Within HSE06, a defect pair of an aluminum vacancy defect and a nitrogen-on-oxygen substitution (Vac_{Al}–N_{O}) in sapphire (Al2O3) (charge -1, spin 1/2, about C1 symmetry, nucleus: Al with 5 O at 1.76 to 2.10 Å and 1 N at 2.01 Å, 2.01 Å from the atom with the most spin) (remark: the isotropic part lacks core polarization) is found to have a smallest-magnitude principal component of A(²⁷Al) of -18.8 MHz, a principal ²⁷Al hyperfine coupling of second-largest magnitude of -21.0 MHz and a largest-magnitude principal value of the ²⁷Al hyperfine tensor of -21.4 MHz.